YScIr2Ga4 (space group Amm2) | r2SCAN meta-GGA | B0: 119 GPa
AuZn (space group I41/amd, #141) | r2SCAN meta-GGA | perceptual lightness L*: 88 | a*: 0.00 | CIELAB b*: 6 | C*: 6